First-principles data

1. O_3≡Si• defect near the SiO₂/Si(001) interface (model 2), 2.6 Å into the amorphous SiO2 from interface 1, total charge 0, reaction: Si• + HF → Si-F + H: HSE06 (remark: one path at one site in one model; the released atom ends up bonded, not free; may include a change elsewhere in the stack; the reactants have a lower arrangement; not checked against measurements) forward barrier 0.33 eV
2. self-trapped holes (a peroxide at charge +2) in amorphous In-Ga oxide (In:Ga = 2:1), on atoms within a few Å of an O site at the top of the valence band, originally bonded to Ga at 1.86 Å, Ga at 1.87 Å, In at 2.15 Å: r²SCAN (remark: a learned potential made the glass; not checked against measurements, and a related check on crystals missed; one site in one model) transition level below conduction band (+2/0) 1.21 eV, transition level above valence band (+2/0) 0.29 eV
3. diamond cubic Si (space group Fd-3m), vacancy of Si next to interstitial H, charge 0, spin 1/2, about Cs symmetry, nucleus: Si with 4 Si at 2.36 Å, 3.8 Å from the atom with the most spin: DD-PBE0 on HSE06 geometries (remark: the isotropic part lacks core polarization) isotropic ²⁹Si hyperfine coupling a -25.1 MHz, axial ²⁹Si hyperfine coupling b (A∥ = a + 2b) -4.76 MHz
4. Zn₂SiO₄ in non-crystalline form, reaction Si-O + H2O → Si-OH + H-O of one molecule with one Si-O bond, at a 1.62 Å scissile bond chosen as representative, where the attacked silicon has 4 O ligands and the leaving oxygen binds 1 Si and 2 Zn at 120° and 141° to the bond: transition-state theory on r2SCAN+rVV10 (remark: not checked against measurements; a learned potential made the glass; other bonds change too; the search is unsure in glasses with a metal; the highest of 2 saddles; includes the molecule's move from another atom, where it may react more easily; rough, as the saddle's unstable mode wasn't resolved; the attacked bond doesn't fully break; no tunnelling or back reaction) log10 of the rate constant in s⁻¹ (once the molecule is beside the bond, 400 °C) 9.4, log10 of the rate constant in s⁻¹ (once the molecule is beside the bond, 900 °C) 10.9
5. a-Al₂O₃ (7.2 OH/nm²), MoO2Cl2 adsorbed on a full inhibitor layer of (diethylamino)trimethylsilane (bound by SiMe3(NEt2) + H* → SiC3H9* + C4H11N; 2.7 per nm²), lateral cell area 1.11 nm², under 10 Pa of gas: transition-state theory on ωB97M-V//r2SCAN+rVV10 (remark: not checked against measurements; one patch of a glass that a learned potential made; the slab has a lower form; with estimated vibrations) log10 of the equilibrium fractional coverage by the intact molecule, ignoring reactions (400 °C) -9.6
6. dissociation of rearranged WOCl₄(C₂H₄)⁺ into WCl₄(C₂H₄) and O⁺ in the gas phase: ωB97M-V//ωB97X-D3(BJ) (remark: not checked against measurements; a ground state's spin is unsure) dissociation energy at 0 K 10.03 eV
7. ZrO₂ in the polar orthorhombic Pca2_1 structure with La replacing 6.25% and Al replacing 6.25% of the cations, charge-balanced by vacancies on 3.12% of the O sites, σ = 0, single SQS configuration, Zr₂₈La₂Al₂O₆₂: r²SCAN (remark: not checked against measurements; the polar phase is strongly distorted) Hill bulk modulus 177 GPa, Hill shear modulus 73 GPa
8. SiBrI₂* → SiI₂* + Br* on the Si-terminated Mo₃Si(110) surface: optB88-vdW//rev-vdW-DF2 (remark: the same calculation in rev-vdW-DF2 missed its lab check) activation barrier from the adsorbed reactant 0.40 eV
9. amorphous In-Ga-Zn-O (In:Ga:Zn = 2:1:1), O atom (bonded to 2 In, 1 Ga and 1 Zn; 3.79 Å from the defect) at an O vacancy holding two H (charge +2; as one H on metal and a hydroxyl; the missing O was bonded to 4 In; nearest metals In at 2.0 Å, In at 2.3 Å, In at 2.4 Å, In at 2.7 Å and In at 3.6 Å): r²SCAN (remark: not checked against measurements; a learned potential made the glass; without the cell's charged background, about 0.2 eV higher per unit of positive charge; with the core hole its sign may differ) initial-state O 1s binding-energy shift (relative to its element's mean in the defect-free film) -0.23 eV, initial-state O 1s binding-energy shift (relative to the same atom without the defect) 0.15 eV
10. the gas-phase ligand exchange SiHCl3 + Al(N(CH3)2)3 → SiCl3N(CH3)2 + AlH(N(CH3)2)2: transition-state theory with Eckart tunneling on PW6B95-D3(BJ)//ωB97X-D3(BJ) (remark: not checked against measurements; part of the path wasn't followed, so the barrier may be higher; a far lower saddle may exist) log10 of the rate constant in cm³ molecule⁻¹ s⁻¹ (100 °C, high-pressure limit) -17.0, log10 of the rate constant in cm³ molecule⁻¹ s⁻¹ (200 °C, high-pressure limit) -16.7, log10 of the rate constant in cm³ molecule⁻¹ s⁻¹ (300 °C, high-pressure limit) -16.5, log10 of the rate constant in cm³ molecule⁻¹ s⁻¹ (400 °C, high-pressure limit) -16.3
11. gas-phase dissociative electron attachment e⁻ + HNEt2 → NEt2 + H⁻, parent molecule: diethylamine: ωB97M-V//ωB97X-D3(BJ) (remark: not checked against measurements) thermochemical threshold energy at 0 K 3.16 eV
12. amorphous In-Ga-Zn-O (In:Ga:Zn = 1:1:4), O atom (bonded to 1 In, 1 Ga and 1 Zn; 1.85 Å from the defect) at interstitial H (charge -1; as a hydroxyl; nearest metals Ga at 2.5 Å, Zn at 2.6 Å, Zn at 2.6 Å, In at 2.6 Å and Zn at 2.7 Å): r²SCAN (remark: such values missed their lab check; a learned potential made the glass; it may ionize in a larger cell; metals trap two of the electrons, and in HSE06 such forms are almost never as stable as charge +1) quadrupole coupling C_Q of ¹⁷O 3.92 MHz, field-gradient asymmetry η 0.54